Simulation summary

We ran DFT-r2SCAN on Mn substituting for W in hP12-WB2 (P63/mmc) (1 in 16) and found that its ΔE_sub is 0.74 eV.
When the point defect Au(Ru) in monoclinic LaRuSi2 (P21/m) (1 of 8 replaced) is calculated with MS0 (remark: doubtful: it includes the strain energy of another functional's geometry), the ΔE_sub is 0.58 eV.
We ran CAM-B3LYP on the point defect I(Br) in orthorhombic Y3O4Br (Cmcm) (25% I doping) and found that its calculated largest energy gap near the Fermi level is 8.612 eV and its calculated highest occupied to lowest unoccupied eigenvalue gap is 8.612 eV.
When a (11-20)-oriented surface of trigonal SrMg5P4 (P-3m1) (6.3 Å slab) is calculated with DFT-HSE06, the CBM depth below vacuum is 3.20 eV.
When the neutral point defect In(i) in tetragonal RuIn2 (P4/mmm) (supercell of 24 atoms, under indium-rich conditions) is calculated with MACE-MPA-0 (machine-learned potential), the formation energy E_f is 1.31 eV.
We ran vdW-DF-C09 on the neutral point defect Se(S) in trigonal TiPt2S2Se4 (P-3m1) (relative to the pure elements, supercell of 36 atoms) (remark: doubtful: it includes the strain energy of another functional's geometry) and found that its formation energy E_f is 0.56 eV.
When a sheet of Sn2Mo2S5Se3 (Cm) (1 layer) is calculated with rVV10, the cleavage energy Ecl is 0.42 J/m².
When the point defect Se(Zn) in orthorhombic perovskite ZnGeO3 (1 of 8 replaced) is calculated with evGW@r2SCAN, the calculated highest occupied to lowest unoccupied eigenvalue gap is 2.589 eV.
When the point defect Ga(Au) in δ-AuSn (25% Ga doping) is calculated with DFT-r2SCAN, the cell parameter a is 4.463 Å, the c-axis lattice parameter is 5.395 Å, the mean distance between the dopant and its 8 nearest neighbours is 2.851 Å and the relative variation of the volume per atom is 1.132 %.
We ran HSE12s on the point defect Zn(Ge) in tetragonal Ni2ZrGe2 (I4/mmm) (1 of 10 replaced) and found that its DOS near EF (about ±0.4 eV) is 0.437 states/eV per atom.
We ran DFT-r2SCAN on the (11-20) surface of Ba2SrAg (R3m) (9.0 Å film) and found that its surface formation energy is 0.41 J/m².
When a (11-20)-oriented surface of rhombohedral CdInSbS (R3m) (4.4 Å slab) is calculated with r2SCAN+SOC, the VBM depth below vacuum is 5.53 eV.
We ran DFT-HSE06 on a (110)-oriented surface of tetragonal Sc4NiCu3 (P4/mmm) (9.0 Å slab) (remark: doubtful: it includes the strain energy of another functional's geometry) and found that its surface formation energy is 1.32 J/m².
When hexagonal Mo2Ru3Co3 (P-6m2) is calculated with HSEsol, the DOS near EF (about ±0.4 eV) is 0.485 states/eV per atom.
We ran DFT-PBEsol on rhombohedral Hf3SSe2Te3 (R3) and found that its DOS near EF (about ±0.2 eV) is 0.189 states/eV per atom.
When a (001)-oriented surface of cubic BaIr2 (P4332) (5.0 Å slab) is calculated with DFT-r2SCAN, the average nearest-neighbor distance ⟨dNN⟩ is 2.640 Å, the slab thickness between the outermost nuclei is 4.026 Å and the minimum interatomic distance is 2.322 Å.
We ran DFT-PBEsol on the neutral point defect V(Sc) (next to 2 Pt) in orthorhombic Sc2IrPtIn4 (Amm2) (relative to the pure elements, supercell of 24 atoms) and found that its formation energy E_f is 2.52 eV.
We ran DFT-PBEsol on the neutral point defect V(Na) in monoclinic Na2Ga2SSe3 (C2) (supercell size: 48 atoms) and found that its mean radial shift ⟨Δr⟩ of the defect's first neighbours (negative if inward) is -0.201 Å and its largest displacement of a host atom is 0.688 Å.
We ran DFT-r2SCAN on a (010)-oriented surface of monoclinic Sc3AsTe (P21/m) (5.9 Å slab) and found that its average nearest-neighbor distance ⟨dNN⟩ is 2.755 Å, its slab thickness between the outermost nuclei is 4.147 Å and its minimum interatomic distance is 2.646 Å.
We ran DFT-HSE06 on a (001)-oriented surface of tetragonal Y2SiSe (I41/amd) (8.6 Å slab) and found that its vacuum work function is 3.66 eV.
We ran DFT-PBEsol on orthorhombic Fe4GaAl3 (Pmmm) and found that its DOS near EF (about ±0.4 eV) is 1.101 states/eV per atom, its spin polarization near EF is -57.51 % and its largest on-site spin moment is 0.984 μ_B.
When the point defect Zr(Hf) in cubic Hf2MoPt (Fm-3m) (25% Zr doping) is calculated with DFT-r2SCAN, the DOS near EF (about ±0.4 eV) is 0.393 states/eV per atom.
When a neutral Ca-on-Zn antisite in CaZnGa3 (I-4m2) (25-atom cell, from the pure elements) is calculated with DFT-r2SCAN, the formation energy E_f is 1.01 eV.
When the point defect Ga(Al) (site 1 of 3) in monoclinic MgAl6HfN8 (C2/m) (1 of 12 replaced) is calculated with DFT-HSE06 (remark: doubtful: it includes the strain energy of another functional's geometry), the ΔE_sub is 2.65 eV.